Calculated properties

isolated neutral He–Na atom pair, spin-polarized (unrestricted), lowest state found by scalar-relativistic r²SCAN -> expectation value of S² at a separation of 2 Å 0.75, expectation value of S² at a separation of 2.2 Å 0.75, expectation value of S² at a separation of 2.4 Å 0.75, expectation value of S² at a separation of 2.6 Å 0.75, expectation value of S² at a separation of 2.8 Å 0.75, expectation value of S² at a separation of 3 Å 0.75
isolated neutral Kr–Hg atom pair, spin-polarized (unrestricted), lowest state found by scalar-relativistic r²SCAN -> expectation value of S² at a separation of 0.35 Å 6.02, expectation value of S² at a separation of 0.4 Å 6.01, expectation value of S² at a separation of 0.45 Å 1.02, expectation value of S² at a separation of 0.5 Å 2.01, expectation value of S² at a separation of 0.6 Å 2.02, expectation value of S² at a separation of 0.7 Å 2.01